First-principles data

With DD-r2SCAN, we obtain for Mg on Hf's site in monoclinic HfO2 (P21/c) (net spin 2 μB at charge +2 and 1 μB at charge +1) (remark: the same atoms are lower as another defect; the host also self-traps holes; such values missed their lab check) a vertical valence-band-to-defect transition energy, initial charge +2 of 1.99 eV.